Crystal  System  Method  Remark  Result
slab of Si(110) whose top-layer atoms are each capped with one H  etch step (*Si)(*SiH)SiF2 + HCl(g) → (*SiH)SiClF2 + *SiH (HCl breaking the Si-Si back bond; once the site has reacted with 1 HF), 1.25 nm² cell  RPBE//r²SCAN+rVV10  not checked against measurements  reactant adsorption energy (negative if bound) 0.01 eV; energy change on forming the product from the separated reactants -1.29 eV
the reaction C2H4* → CH2CH* + H* on Ir(111) precovered with 3.9 CH3C per nm²  1.03 nm² cell  optB88-vdW//rev-vdW-DF2  the same calculation in rev-vdW-DF2 missed its lab check on clean surfaces' barriers  activation barrier relative to the adsorbed reactant 0.58 eV; E_a of the reverse step, with the products adsorbed apart as the reference 0.63 eV; ΔE_TS relative to the clean surface (gas-phase reference for both) 0.42 eV
Mg and Hf co-doped wurtzite AlN (8.33% and 8.33% of cation sites, respectively)  (0001) film at +3% biaxial strain, one quasi-random Al40Mg4Hf4N48 cell, single domain  r²SCAN+rVV10  not checked against measurements  stiffness tensor element c11 314 GPa; stiffness tensor element c12 108 GPa; stiffness tensor element c13 115 GPa; stiffness tensor element c33 214 GPa; stiffness tensor element c44 124 GPa
adsorbed CoH(PF2)(PF3) on Al/Co-terminated CoAl(110)  -  optB88-vdW//rev-vdW-DF2  the same calculation in rev-vdW-DF2 missed its lab check  formation energy referenced to solid Co and gas-phase HF, PH3 and H2 -5.51 eV